Computed values

PBEsol (partly with r2SCAN force constants) + T-matrix and Boltzmann transport predicts that La on Zn's site in ZnInGaO4 (space group R3m) (ordered model, charge +1, no free-carrier scattering, 1e20 defects/cm³) (remark: the same calculation in r2SCAN missed its lab check on dopants that give free carriers; the defect's scattering is probably a little low; the real, disordered material conducts heat much less well) has a lattice thermal conductivity along the c axis at room temperature of 9.88 W m⁻¹ K⁻¹.

PBEsol (partly with r2SCAN force constants) + T-matrix and Boltzmann transport predicts that a zinc-on-silicon substitution in 4H-carborundum (4H polytype, hexagonal (h) Si site, charge -1, 1 unpaired electron, no free-carrier scattering, 1e20 defects/cm³) (remark: the same calculation in r2SCAN missed its lab check on dopants that give free carriers; the defect's scattering is probably a little low; leaves out scattering by the defect's spin or reorientation; rough, as its electronic state depends on the k-points; sensitive to a small gap between the defect's levels) has a lattice thermal conductivity perpendicular to the c axis at room temperature of 172 W m⁻¹ K⁻¹ and a lattice thermal conductivity along the c axis at room temperature of 159 W m⁻¹ K⁻¹.

HSE06 (partly with r2SCAN force constants) + T-matrix and Boltzmann transport predicts that a hydrogen-on-oxygen substitution in m-zirconium(IV) oxide (threefold O site, charge +1, no free-carrier scattering, 1e20 defects/cm³, axes a < b < c) (remark: the same calculation in r2SCAN missed its lab check on dopants that give free carriers; the defect's scattering is probably a little low; the host's anharmonic force constants fit less well than usual) has a lattice thermal conductivity along the b axis at room temperature of 11.0 W m⁻¹ K⁻¹.

HSE06 (partly with r2SCAN force constants) + T-matrix and Boltzmann transport gives a lanthanum-on-indium substitution in indium mononitride (neutral, 1e20 defects/cm³) (remark: the same calculation in r2SCAN missed its lab check) a lattice thermal conductivity perpendicular to the c axis at room temperature of 76.7 W m⁻¹ K⁻¹ and a lattice thermal conductivity along the c axis at room temperature of 76.7 W m⁻¹ K⁻¹.

PBEsol (partly with r2SCAN force constants) + T-matrix and Boltzmann transport predicts that a manganese-on-gallium substitution in corundum-type gallium sesquioxide (charge +1, 3 unpaired electrons, no free-carrier scattering, 1e20 defects/cm³, averaged over directions) (remark: the same calculation in r2SCAN missed its lab check on dopants that give free carriers; the defect's scattering is probably a little low; leaves out scattering by the defect's spin or reorientation) has a lattice thermal conductivity κL at room temperature for a boundary mean free path of 20 nm of 5.52 W m⁻¹ K⁻¹, a lattice thermal conductivity κL at room temperature for a boundary mean free path of 100 nm of 8.47 W m⁻¹ K⁻¹ and a lattice thermal conductivity κL at room temperature for a boundary mean free path of 1000 nm of 12.4 W m⁻¹ K⁻¹.

HSE06 (partly with r2SCAN force constants) + T-matrix and Boltzmann transport predicts that interstitial Fe in cubic BAs (space group F-43m) (charge +1, 3 unpaired electrons, no free-carrier scattering) (remark: the same calculation in r2SCAN missed its lab check on dopants that give free carriers; leaves out scattering by the defect's spin or reorientation; rough, as its electronic state depends on the k-points) has a κL at room temperature with 1 × 10¹⁷ defects/cm³ of 1570 W m⁻¹ K⁻¹, a kL (300 K, defect conc. 1e18 cm⁻³) of 1230 W m⁻¹ K⁻¹, a phonon contribution to the thermal conductivity at room temperature with 1 × 10¹⁹ defects per cm³ of 477 W m⁻¹ K⁻¹, a kph (300 K, defect conc. 1e20 cm⁻³) of 138 W m⁻¹ K⁻¹ and a kL (300 K, defect conc. 1e21 cm⁻³) of 55.2 W m⁻¹ K⁻¹.

r2SCAN + T-matrix and Boltzmann transport predicts that beryllium at a substitutional site in carbon (space group No. 227) (charge +1, 3 unpaired electrons, no free-carrier scattering, 1e20 defects/cm³) (remark: this method missed its lab check on dopants that give free carriers; leaves out scattering by the defect's spin or reorientation) has a lattice thermal conductivity κL at room temperature for a boundary mean free path of 20 nm of 63.6 W m⁻¹ K⁻¹, a lattice thermal conductivity κL at room temperature for a boundary mean free path of 100 nm of 181 W m⁻¹ K⁻¹ and a lattice thermal conductivity κL at room temperature for a boundary mean free path of 1000 nm of 433 W m⁻¹ K⁻¹.

PBEsol (partly with r2SCAN force constants) + T-matrix and Boltzmann transport gives Au on In's site in zinc-blende InAs (space group F-43m) (neutral, 2 unpaired electrons, 1e20 defects/cm³) (remark: the same calculation in r2SCAN missed its lab check; leaves out scattering by the defect's spin or reorientation; from a small supercell, whose images affect the defect strongly; the host's gap nearly or wholly closes in this functional) a phonon thermal conductivity at room temperature with the defect's mass mismatch but unchanged force constants of 15.7 W m⁻¹ K⁻¹ and a lattice thermal conductivity at room temperature with defect scattering from force-constant changes only of 10.5 W m⁻¹ K⁻¹.

HSE06 (partly with r2SCAN force constants) + T-matrix and Boltzmann transport predicts that interstitial sodium in zinc monoxide (charge +1, no free-carrier scattering, 1e20 defects/cm³, averaged over directions) (remark: the same calculation in r2SCAN missed its lab check on dopants that give free carriers; the defect's scattering is probably a little low) has a LTC at room temperature with the defect modelled as massless and altering only the interatomic force constants of 39.5 W m⁻¹ K⁻¹.

r2SCAN + T-matrix and Boltzmann transport predicts that interstitial Fe in rutile SnO2 (space group P42/mnm) (charge +2, 4 unpaired electrons, no free-carrier scattering, 1e20 defects/cm³, averaged over directions) (remark: this method missed its lab check on dopants that give free carriers; the defect's scattering is probably a little low; leaves out scattering by the defect's spin or reorientation) has a lattice thermal conductivity κL at room temperature for a boundary mean free path of 20 nm of 9.19 W m⁻¹ K⁻¹, a lattice thermal conductivity κL at room temperature for a boundary mean free path of 100 nm of 15.5 W m⁻¹ K⁻¹ and a lattice thermal conductivity κL at room temperature for a boundary mean free path of 1000 nm of 23.5 W m⁻¹ K⁻¹.

PBEsol (partly with r2SCAN force constants) + T-matrix and Boltzmann transport predicts that interstitial Cr in diamond-cubic Ge (space group Fd-3m) (charge +1, 5 unpaired electrons, no free-carrier scattering, 1e20 defects/cm³) (remark: the same calculation in r2SCAN missed its lab check on dopants that give free carriers; leaves out scattering by the defect's spin or reorientation; the host's gap nearly or wholly closes in this functional; rough, as an atom is too loosely held to be harmonic; sensitive to a small gap between the defect's levels) has a LTC at room temperature with the defect modelled as massless and altering only the interatomic force constants of 29.6 W m⁻¹ K⁻¹.

r2SCAN + T-matrix and Boltzmann transport predicts that a zinc-on-indium substitution in bixbyite diindium trioxide (space group No. 206) (C2-symmetric In site, charge +3, 2 unpaired electrons, no free-carrier scattering) (remark: this method missed its lab check on dopants that give free carriers; the defect's scattering is probably a little low; leaves out scattering by the defect's spin or reorientation; rough, as an atom is too loosely held to be harmonic; sensitive to a small gap between the defect's levels) has a κL at room temperature with 1 × 10¹⁷ defects/cm³ of 13.4 W m⁻¹ K⁻¹, a kL (300 K, defect conc. 1e18 cm⁻³) of 13.1 W m⁻¹ K⁻¹, a phonon contribution to the thermal conductivity at room temperature with 1 × 10¹⁹ defects per cm³ of 11.9 W m⁻¹ K⁻¹ and a kph (300 K, defect conc. 1e20 cm⁻³) of 8.08 W m⁻¹ K⁻¹.